compound	system	method	remark	result
clean Ru(0001)	methoxo(methyl)bis(methylcyclopentadienyl)hafnium adsorbed on a full inhibitor layer of butanal (bound by butanal → C4H7O* + ½ H2; 3.8 per nm²), in-plane cell area 1.57 nm²	transition-state theory on r2SCAN+rVV10	not checked against measurements; with estimated vibrations	activation energy for molecular desorption from the Arrhenius equation at 250 °C 0.73 eV; log10 of the prefactor of molecular desorption in s⁻¹ at 250 °C 18.8; log10 of the molecular desorption rate constant in s⁻¹ at 150 °C 10.0; log10 of the molecular desorption rate constant in s⁻¹ at 250 °C 11.7; log10 of the molecular desorption rate constant in s⁻¹ at 350 °C 12.8
SiOCH model surface of methylated a-SiO₂ (2.8 Si-CH₃/nm², 1.4 OH/nm²)	tricarbonyl(cycloheptatriene)molybdenum adsorbed, in-plane cell area 1.45 nm²	transition-state theory on optB88-vdW//r2SCAN+rVV10	not checked against measurements; one patch of a glass that a learned potential made; the slab may have a lower form	activation energy for molecular desorption from the Arrhenius equation at 250 °C 0.88 eV; log10 of the molecular desorption rate constant in s⁻¹ at 150 °C 8.0; log10 of the molecular desorption rate constant in s⁻¹ at 250 °C 10.0; log10 of the molecular desorption rate constant in s⁻¹ at 350 °C 11.4; log10 of the molecular desorption rate constant in s⁻¹ at 450 °C 12.3
a-Al₂O₃ slab with 7.2 surface OH per nm²	MoCl5 adsorbed on a full inhibitor layer of (dimethylamino)dimethyl(octyl)silane (bound by SiMe2(nOct)(NMe2) + H* → SiC10H23* + C2H7N; 2.7 per nm²), less one molecule per cell,, in-plane cell area 1.11 nm²	transition-state theory on r2SCAN+rVV10	not checked against measurements; energies may be too low, as the slab itself rearranged; it binds more strongly between the inhibitors; one patch of a glass that a learned potential made; rates may be too high at low temperature; the slab has a lower form; with estimated vibrations	activation energy for molecular desorption from the Arrhenius equation at 400 °C 0.72 eV; log10 of the prefactor of molecular desorption in s⁻¹ at 400 °C 16.5; log10 of the molecular desorption rate constant in s⁻¹ at 250 °C 9.6; log10 of the molecular desorption rate constant in s⁻¹ at 400 °C 11.1; log10 of the molecular desorption rate constant in s⁻¹ at 550 °C 12.1
amorphous Si₃N₄ with 4.3×10¹⁴ cm⁻² NH₂ and 4.3×10¹⁴ cm⁻² NH	dicarbonyl(methylcyclopentadienyl)(nitrosyl)molybdenum adsorbed on a full inhibitor layer of acetylacetone (enol) (bound by Hacac + NH2* → C5H7O2* + NH3; 3.4 per nm²), in-plane cell area 1.16 nm²	transition-state theory on HSE06-D3(BJ)//r2SCAN+rVV10	not checked against measurements; one patch of a glass that a learned potential made; the slab has a lower form; with estimated vibrations	activation energy for molecular desorption from the Arrhenius equation at 250 °C 0.53 eV; log10 of the molecular desorption rate constant in s⁻¹ at 150 °C 11.5; log10 of the molecular desorption rate constant in s⁻¹ at 250 °C 12.7
a-HfO₂ slab with 6.7 surface OH per nm²	methoxo(methyl)bis(methylcyclopentadienyl)hafnium adsorbed on a full inhibitor layer of aniline (bound by aniline + OH* → C6H6N* + H2O; 4.2 per nm²), in-plane cell area 1.19 nm²	transition-state theory on HSE06-D3(BJ)//r2SCAN+rVV10	not checked against measurements; one patch of a glass that a learned potential made; with estimated vibrations	activation energy for molecular desorption from the Arrhenius equation at 250 °C 0.74 eV; log10 of the molecular desorption rate constant in s⁻¹ at 150 °C 9.9; log10 of the molecular desorption rate constant in s⁻¹ at 250 °C 11.6; log10 of the molecular desorption rate constant in s⁻¹ at 350 °C 12.7
bare W(110)	trimethylaluminium adsorbed on a full inhibitor layer of acetic acid (bound by AcOH → C2H3O2* + ½ H2; 7.4 per nm²), 1.48 nm² cell	transition-state theory on optB88-vdW//r2SCAN+rVV10	not checked against measurements; with estimated vibrations	activation energy for molecular desorption from the Arrhenius equation at 250 °C 1.25 eV; log10 of the molecular desorption rate constant in s⁻¹ at 150 °C 4.3; log10 of the molecular desorption rate constant in s⁻¹ at 250 °C 7.2; log10 of the molecular desorption rate constant in s⁻¹ at 350 °C 9.1
clean (100) surface of TiN	MoO2Cl2 adsorbed on a full inhibitor layer of pivalic acid (bound by tBuCOOH → C5H9O2* + ½ H2; 3.9 per nm²), less one molecule per cell,, in-plane cell area 1.78 nm²	transition-state theory on rev-vdW-DF2//r2SCAN+rVV10	not checked against measurements; it binds more strongly between the inhibitors; the adsorbed precursor is ionized, so this holds only at about one per cell; with estimated vibrations	activation energy for molecular desorption from the Arrhenius equation at 400 °C 0.46 eV; log10 of the molecular desorption rate constant in s⁻¹ at 250 °C 12.0; log10 of the molecular desorption rate constant in s⁻¹ at 400 °C 13.0
clean (001) surface of C54-type TiSi₂	HfCl4 adsorbed on a full inhibitor layer of trimethoxy(propyl)silane (bound by Si(nPr)(OMe)3 → SiC5H13O2* + CH3O*; 1.3 per nm²), less one molecule per cell,, in-plane cell area 1.57 nm²	transition-state theory on optB88-vdW//r2SCAN+rVV10	not checked against measurements; the slab has a lower form; with estimated vibrations	activation energy for molecular desorption from the Arrhenius equation at 250 °C 3.63 eV; log10 of the molecular desorption rate constant in s⁻¹ at 150 °C -25.6; log10 of the molecular desorption rate constant in s⁻¹ at 250 °C -17.3; log10 of the molecular desorption rate constant in s⁻¹ at 350 °C -11.7
bare Cu(111)	bis(cyclopentadienyl)cobalt adsorbed on a full inhibitor layer of acetylacetone (enol) (bound by Hacac → C5H7O2* + ½ H2; 2.7 per nm²), less one molecule per cell,, 1.48 nm² cell	transition-state theory on rev-vdW-DF2//r2SCAN+rVV10	not checked against measurements; with estimated vibrations	activation energy for molecular desorption from the Arrhenius equation at 250 °C 0.93 eV; log10 of the molecular desorption rate constant in s⁻¹ at 150 °C 5.4; log10 of the molecular desorption rate constant in s⁻¹ at 250 °C 7.5; log10 of the molecular desorption rate constant in s⁻¹ at 350 °C 8.9
a-TiO₂ slab with 4.1 surface OH per nm²	MoO2Cl2 adsorbed on a full inhibitor layer of aniline (bound by aniline + OH* → C6H6N* + H2O; 2.7 per nm²), in-plane cell area 1.46 nm²	transition-state theory on r2SCAN+rVV10	not checked against measurements; one patch of a glass that a learned potential made; with estimated vibrations	activation energy for molecular desorption from the Arrhenius equation at 400 °C 1.45 eV; log10 of the prefactor of molecular desorption in s⁻¹ at 400 °C 17.5; log10 of the molecular desorption rate constant in s⁻¹ at 250 °C 3.5; log10 of the molecular desorption rate constant in s⁻¹ at 400 °C 6.6; log10 of the molecular desorption rate constant in s⁻¹ at 550 °C 8.6